Computed values

HSE06 gives the C_Al-C_O complex in alpha-Al2O3 in R-3c (charge 0, spin 1/2, about C1 symmetry, nucleus: Al with 5 O at 1.83 to 1.98 Å and 1 C at 2.23 Å, 2.23 Å from the atom with the most spin) (remark: the isotropic part lacks core polarization) an isotropic hyperfine parameter a for ²⁷Al of 20.0 MHz and a b(²⁷Al) = (A_∥ − A_iso)/2 of 4.76 MHz.
rev-vdW-DF2//r²SCAN+rVV10 gives the etch step F2(g) → F (on a further H) + F (on a further Si), with the surface's Si-H parted, which frees HF (the first reaction of F2 near the Si-H end group's bond of (*Si)(*SiH)2SiH) on Si(110) surface with each topmost Si atom bonded to one H atom (1.25 nm² surface cell) (remark: not checked against measurements) an E_rxn (product minus isolated reactants) of -6.68 eV.
r²SCAN with HSE06 band edges + a polaron self-interaction correction gives the Ba_Si defect in zircon-type ZrSiO4 (remark: a charge may not be stable) a ZPL (e⁻ capture at q = -1) of 3.51 eV, a reorganization energy for electron capture by the q = -1 defect of 1.22 eV, a mean phonon energy ħω for electron capture at q = -1 of 62 meV, a Huang–Rhys factor S (lower bound, electron capture, q = -1) of 19.5, a classical barrier for electron capture by multiphonon emission at a center of charge -1 of 1.07 eV and a PL band width W(300 K) for electron capture by the -1 state of 0.71 eV.
PBEsol ΔSCF on r²SCAN geometries gives the Mo_In-O_i complex in bixbyite In2O3 in Ia-3 (charge +3, on the In site with 6 O at 2.13 to 2.23 Å, atom: Mo with 7 O at 1.84 to 2.10 Å, part of the defect) (remark: such values missed their lab check, which had only other elements; less sure, as charge may have moved towards the hole) a ΔE_B(Mo 3d) relative to Mo_In (q = +3) of 0.06 eV.